DFT results

With r²SCAN molecular dynamics, we obtain for one impact of a neutral 25 eV Br atom on bare monoclinic HfO2(-111) (incident along the normal, on a line that passes 0.80 Å from O 1.2 Å below the top and 1.59 Å from Hf 1.2 Å below the top, slab at 0 K, depths below the host's highest atom, negative above it) (remark: one trajectory, not a mean) an instantaneous slab kinetic energy (t = 46.7 fs) of 5.06 eV, an instantaneous slab kinetic energy (t = 58.6 fs) of 10.77 eV, an instantaneous slab kinetic energy (t = 123.7 fs) of 6.32 eV, an instantaneous slab kinetic energy (t = 192.7 fs) of 8.43 eV, an instantaneous slab kinetic energy (t = 279.2 fs) of 10.47 eV and an instantaneous slab kinetic energy (t = 362.5 fs) of 8.53 eV.
With rev-vdW-DF2, we obtain for the elementary step CH₃CH₂I* → C₂H₅* + I* on I-covered Ir(111) with 4.8 preadsorbed I atoms per nm² (1.03 nm² surface supercell) (remark: not checked against measurements) a reaction energy at infinite separation of the adsorbed species of -0.64 eV.
Calculations on the band of the antisymmetric Si-O stretch of O bonded to two Si (one mode per cell) at the reacting site before the step O-SiMe3* + WF6 → O-WF5* + SiMe3F (earlier: SiMe3(NMe2) binds at O-H and loses NMe2 as HNMe2) on α-cristobalite SiO2(101) with 4.9 single silanols per nm² (1.6 nm² cell) with DFT-PBEsol (remark: not checked against measurements) yield a surface-normal component of the infrared intensity per cell of 380 km/mol.
Calculations on an Al atom (in C4H10AlO; bonded to O and C, and to Cl of the surface) of reacted AlMe2(OiPr) (split into C4H10AlClO (with Cl from the slab, with no bond to the surface) and CH3 (on Si)) on Si(111) slab with every first-layer Si singly terminated by Cl (adsorbed at a surface density of 0.87 × 10¹⁴ per cm²) with r²SCAN on r²SCAN+rVV10 geometries (remark: other products may be lower) yield a Bader effective charge of aluminum in the ground state of 2.33 e, a Bader charge on Al in the core-hole state, including the charge of the hole of 2.49 e and an adsorbate's uptake of Bader electrons in response to core ionisation (overstates the charge transfer) of 0.32.
Calculations on the reaction Rh(CH2CHCHCH2)(Cp)* → Rh(CH2CHCHCH)(Cp)* + H* on Rh(111) precovered with 1.9 (Cp) per nm² (1.57 nm² surface supercell) with r²SCAN+rVV10//rev-vdW-DF2 (remark: the same calculation in rev-vdW-DF2 missed its lab check on clean surfaces' barriers; the slab's lower magnetic state isn't used; it binds differently on the clean surface) yield a difference in gas-referenced transition-state energy between the covered and clean surfaces (covered − clean) of 1.20 eV.
Calculations on the reaction TiCpCl3* → TiCpCl2* + Cl* on Si-terminated C54-TiSi2(111) precovered with 5.1 I per nm² (1.36 nm² surface supercell) with harmonic transition-state theory on rev-vdW-DF2 (remark: this method missed its lab check on clean surfaces' barriers; may be too fast, as any rise to the separated fragments isn't counted) yield a log10 of the forward rate constant in s⁻¹ at 200 °C of 5.7, a log10 of the forward rate constant in s⁻¹ at 300 °C of 6.8 and a log10 of the forward rate constant in s⁻¹ at 400 °C of 7.5.
Calculations on the Si(C)-Cᵢ complex in 4H-silicon carbide (space group No. 186) (4H polytype, charge +1, spin 1/2, on the quasi-cubic site of C, about Cs symmetry, nucleus: Si with 3 C at 1.85 to 1.87 Å and 1 Si at 2.18 Å, 2.93 Å from the atom with the most spin, mean of 2 alike) with PBEsol on HSE06 geometries (remark: this charge is never the stable one; the isotropic part lacks core polarization) yield a ²⁹Si a_iso of -57.0 MHz and an A_dip(²⁹Si) (A∥ = A_iso + 2A_dip) of -6.77 MHz.
Calculations on the band of the O-H stretch of OH bonded to Al and In (one mode per cell) at the reacting site after the step O-H* + O-AlCl2* → (O)2AlCl* + HCl (earlier: AlCl3 monomer binds at O-H and loses Cl as HCl) on amorphous InGaZnO4 with 6.9 OH per nm² (1.2 nm² cell) with DFT-PBEsol (remark: not checked against measurements; one small patch, and a learned potential made the glass; other bonds also changed, which the equation doesn't show; the product may have lower forms) yield a surface-normal component of the infrared intensity per cell of 9.4 km/mol.